We ran PBEsol on HSE06 geometries on interstitial O in 4H-SiC [P63mc] (4H polytype, charge +1, spin 1/2, about Cs symmetry, nucleus: C with 4 Si at 1.87 to 1.90 Å, 3.01 Å from the atom with the most spin, mean of 2 alike) and found that its isotropic HFCC for ¹³C is 16.1 MHz, its dipolar ¹³C hyperfine coupling constant T (A∥ = a_iso + 2T) is 3.03 MHz and its net spin within the atom's Voronoi cell is 0.027 electrons.
When an O-vacancy complex (O(C)–V(C)) in carbon [Fd-3m] (charge -1, spin 3/2, about Cs symmetry, nucleus: C with 3 C at 1.49 to 1.50 Å, 4.23 Å from the atom with the most spin, mean of 3 alike) is calculated with r2SCAN on HSE06 geometries (remark: the ground state is unsure; in a test radical the isotropic part was over 25% off the all-electron value), the isotropic HFCC for ¹³C is 99.3 MHz and the dipolar ¹³C hyperfine coupling constant T (A∥ = a_iso + 2T) is 19.2 MHz.
We ran r2SCAN on HSE06 geometries on the C-C pair (C(Si)–C(Si)) in beta-silicon nitride [P63/m] (charge +1, spin 1/2, about Cs symmetry, nucleus: C with 3 N at 1.36 to 1.40 Å, part of the defect, 2.67 Å from the atom with the most spin) (remark: in a test radical the isotropic part was over 25% off the all-electron value) and found that its isotropic HFCC for ¹³C is 0.25 MHz and its dipolar ¹³C hyperfine coupling constant T (A∥ = a_iso + 2T) is 0.77 MHz.
When C on O's site next to a vacancy of O in alpha-Al2O3 [R-3c] (charge +1, spin 1/2, about C1 symmetry, nucleus: C with 4 Al at 1.87 to 2.08 Å, part of the defect and with the most spin) is calculated with r2SCAN on HSE06 geometries (remark: in a test radical the isotropic part was over 25% off the all-electron value), the isotropic HFCC for ¹³C is 95.5 MHz and the dipolar ¹³C hyperfine coupling constant T (A∥ = a_iso + 2T) is 67.0 MHz.
When C on O's site next to C on Si's site in alpha-quartz SiO2 [P3221] (charge -1, spin 1/2, about C1 symmetry, nucleus: C with 1 C at 1.50 Å and 2 Si at 1.85 to 2.08 Å, part of the defect and with the most spin) is calculated with DD-PBE0 on HSE06 geometries (remark: this charge is never the stable one), the isotropic HFCC for ¹³C is 112 MHz, the dipolar ¹³C hyperfine coupling constant T (A∥ = a_iso + 2T) is 72.1 MHz and the net spin within the atom's Voronoi cell is 0.839 electrons.
When C on O's site next to a vacancy of O in β-Ga2O3 [C2/m] (charge +1, spin 1/2, on the O site with 3 Ga at a mean 1.91 Å and the O site with 4 Ga at a mean 2.01 Å, about Cs symmetry, nucleus: C with 3 Ga at 1.91 to 1.94 Å, part of the defect and with the most spin) is calculated with DFT-HSE06 (remark: this charge is never the stable one), the isotropic HFCC for ¹³C is 115 MHz, the dipolar ¹³C hyperfine coupling constant T (A∥ = a_iso + 2T) is 68.8 MHz, the net spin within the atom's Voronoi cell is 0.831 electrons, the site-projected net spin of s character (PAW sphere) is 0.030 electrons and the p-orbital spin population in the atom's PAW sphere is 0.395 electrons.
When the C-Pt pair (C(Si)–Pt(Si)) in diamond cubic silicon (charge -1, spin 1/2, about Cs symmetry, nucleus: C with 3 Si at 1.93 Å and 1 Pt at 2.19 Å, part of the defect, 2.19 Å from the atom with the most spin) is calculated with DFT-HSE06, the isotropic HFCC for ¹³C is -5.88 MHz, the dipolar ¹³C hyperfine coupling constant T (A∥ = a_iso + 2T) is 2.35 MHz, the net spin within the atom's Voronoi cell is 0.023 electrons, the site-projected net spin of s character (PAW sphere) is -0.001 electrons and the p-orbital spin population in the atom's PAW sphere is 0.004 electrons.